First-principles data

DFT-r2SCAN predicts that a sulfur dopant on a boron site in B2C3Th3 in No. 10 (on 1 of 8 sublattice sites) has a cell parameter a of 3.751 Å, a b lattice parameter of 3.805 Å, a unit cell dimension c of 9.249 Å, a mean shortest interatomic distance from the doping site of 1.749 Å and a relative change in volume per atom of 0.294 %.

PBE+D3(BJ) gives Sc substituting for W (next to 6 S) in W2Mo2S7Te in P3m1 (1 in 6) a cell parameter a of 3.232 Å, a unit cell dimension c of 24.33 Å, an average distance from the dopant site to its 6 nearest neighbors of 2.522 Å and a relative change in volume per atom of 1.461 %.

DFT-PBEsol gives a zinc dopant on an indium site in CuIn2O4 in No. 141 (on 1 of 8 sublattice sites) a cell parameter a of 6.255 Å, a unit cell dimension c of 8.826 Å, an average distance from the dopant site to its 6 nearest neighbors of 2.119 Å and a relative change in volume per atom of -2.448 %.

DFT-PBE predicts that CsCl-type iron monoaluminide has a cell parameter a of 2.883 Å, a D_calc of 5.741 g cm⁻³, a ⟨dNN⟩ of 2.497 Å and a shortest interatomic contact of 2.497 Å. In experiments on it, a = 2.908 Å (CsCl type, powder diffraction) and the density is 5.56 g/cm³.